DFT results

Within DFT (r2SCAN), R-niobium pentoxide ([010]–[001] shear strain: +1.8%) (remark: without LO-TO splitting) is found to have a maximum zone-center phonon frequency (no LO-TO splitting) of 826 1/cm. Experiment gives unstrained Nb2O5 (N, C2/m) a highest zone-centre phonon of 995 cm⁻¹ (298 K).
Within WC, Ba2ReH7 (space group Cm) is found to have an electron effective mass m* of 0.80 m₀.
CrMn2Si (space group Fm-3m) was studied in RPA@r2SCAN, where its ΔHf equals -0.27 eV per atom.
K2Na2SnO4 (space group C2/m) was studied in DFT-PBEsol, where its electron effective mass m* equals 0.34 m₀.